DFT results

crystal & symmetry & system & method & remark & energy of the overall reaction per atom removed [eV] \\
\hline
amorphous HfO2 with 6.7 F per nm² & - & reaction Hf* + 4 F* + 4 CH3OH(g) → Hf vacancy + Hf(OCH3)4(g) + 4 HF(g) at a top Hf atom (originally bonded to 5 F and 1 O), 1.19 nm² cell & r²SCAN+rVV10 & this method missed its lab check on which materials etch; one patch of a glass that a learned potential made; the surface is metastable, as it has a lower form & 6.20 \\
amorphous AlF3 & - & reaction Al* + 3 F* + 2 CH4(g) → Al vacancy + AlF(CH3)2(g) + 2 HF(g) at a top Al atom (originally bonded to 5 F), surface area of 1.39 nm² per cell & HSE06-D3(BJ)//r²SCAN+rVV10 & r2SCAN+rVV10 missed its lab check on which materials etch; one site of one small amorphous model & 7.47 \\
ZnF2(s) & P42/mnm & etch reaction ZnF2(s) + Hacac(g) → ZnF(acac)(g) + HF(g) & HSE06-D3(BJ)//r²SCAN+rVV10 & only r2SCAN+rVV10 has a lab check's verdict & 2.02 \\
LaF3 (0001) surface & - & reaction La* + 3 F* + Hacac(g) → La vacancy + LaF2(acac)(g) + HF(g) at a top La atom (originally bonded to 9 F), surface area of 1.33 nm² per cell & RPBE//r²SCAN+rVV10 & r2SCAN+rVV10 missed its lab check on which materials etch & 2.81 \\
a-Al2O3 with an areal fluorine density of 7.2×10¹⁴ cm⁻² & - & reaction Al* + 3 F* + 2 SiCl4(g) → Al vacancy + AlFCl2(g) + 2 SiFCl3(g) at a top Al atom (originally bonded to 2 O and 2 F), surface area of 1.11 nm² per cell & rev-vdW-DF2//r²SCAN+rVV10 & r2SCAN+rVV10 missed its lab check on which materials etch; one patch of a glass that a learned potential made; the surface is metastable, as it has a lower form & 2.28 \\
amorphous HfF4 & - & reaction Hf* + 4 F* + CH4(g) → Hf vacancy + HfF3(CH3)(g) + HF(g) at a top Hf atom (originally bonded to 6 F), surface area of 1.39 nm² per cell & ωB97M-V//r²SCAN+rVV10 & r2SCAN+rVV10 missed its lab check on which materials etch; one site of one small amorphous model & 5.26 \\
fluorinated monoclinic ZrO2(-111), with 18.0 F per nm² & - & reaction Zr* + 4 F* + 2 H2(g) → Zr vacancy + ZrH2F2(g) + 2 HF(g) at a top Zr atom (originally bonded to already come out onto the surface, 6.4 Å from its site, and has 6 F), in a rebuilt form of the surface, 1.33 nm² cell & HSE06-D3(BJ)//r²SCAN+rVV10 & r2SCAN+rVV10 missed its lab check on which materials etch; the surface has many rebuilt forms, and lower ones may exist; the surface is metastable, as it has a lower form & 6.71 \\
MgCl2(s) & R-3m & etch reaction MgCl2(s) + H2(g) → MgHCl(g) + HCl(g) & HSE06-D3(BJ)//r²SCAN+rVV10 & only r2SCAN+rVV10 has a lab check's verdict & 4.56 \\